Pt₅Ni₄Cu (P4/mmm, No. 123) by r2SCAN+rVV10 → DOS near EF (about ±0.2 eV) 0.899 states/eV per atom, spin polarization P close to the Fermi level -58.62 %, largest local magnetic moment (spin contribution) 1.003 μB
NbVSb4 (Cm), (010) surface, 5.4 Å film by hybrid DFT (HSE06) → DOS near EF (about ±0.2 eV) 0.531 states/eV per atom
InSnBi, film, in (100) orientation,, approximately 9 Å thick by rev-vdW-DF2 (remark: doubtful) → DOS near EF (about ±0.2 eV) 0.511 states/eV per atom
La₃Pt₂NiSn₃, film, in (10-10) orientation,, with a thickness of about 13 Å, orientation given in the ordered crystal's own axes by DFT-PBEsol → DOS near EF (about ±0.2 eV) 0.518 states/eV per atom
CaY₂As₂ (P4/mbm, No. 127), (101) face, t_film = 10.5 Å by DFT-PBEsol → DOS near EF (about ±0.2 eV) 0.564 states/eV per atom
Sc4Pd5Ag (P4/mmm) by r2SCAN+SOC → DOS near EF (about ±0.2 eV) 0.533 states/eV per atom
Ir₃Ge (I4/mcm, No. 140), (101) face, t_film = 6.6 Å by DFT (r2SCAN) → DOS near EF (about ±0.2 eV) 0.822 states/eV per atom
AuIn (Cmcm, No. 63), (001) face, t_film = 8.5 Å by DFT-PBEsol → DOS near EF (about ±0.2 eV) 0.449 states/eV per atom
YbGa (Pm-3m) by r2SCAN+D3(BJ) → DOS near EF (about ±0.2 eV) 0.405 states/eV per atom, Fermi-surface average of vF 9.095 10⁵ m/s
Zr₂TiN (Immm, No. 71), (100) face, t_film = 6.6 Å by r2SCAN+SOC → DOS near EF (about ±0.2 eV) 1.049 states/eV per atom
Ta3W2Mo2 (P-1), (001) surface, 11.9 Å film by DFT (r2SCAN) → DOS near EF (about ±0.2 eV) 0.704 states/eV per atom
V₃Mo, film, in (100) orientation,, film thickness ~9 Å, {100}-oriented with respect to the parent cubic axes, Nb in place of the outermost V by DFT (r2SCAN) → DOS near EF (about ±0.2 eV) 1.085 states/eV per atom
RhCo (P-3m1, No. 164), (10-10) face, t_film = 9.0 Å by hybrid DFT (HSE06) (remark: doubtful: the cells may be in different spin or electronic states, so their differences needn't come from the stated change) → DOS near EF (about ±0.2 eV) 0.430 states/eV per atom, spin polarization P close to the Fermi level -41.58 %, largest local magnetic moment (spin contribution) 2.206 μB
WPt5Zn4 (P4/mmm), (110) surface, 7.9 Å film by OFR2 → DOS near EF (about ±0.2 eV) 0.490 states/eV per atom
LaPdAgSn₂ (P4/nmm, No. 129) by rMS-RPBEl → DOS near EF (about ±0.2 eV) 0.416 states/eV per atom
SrCa₅Mg₄ (P4/mmm, No. 123), (110) face, t_film = 5.6 Å by DFT-PBEsol → DOS near EF (about ±0.2 eV) 1.011 states/eV per atom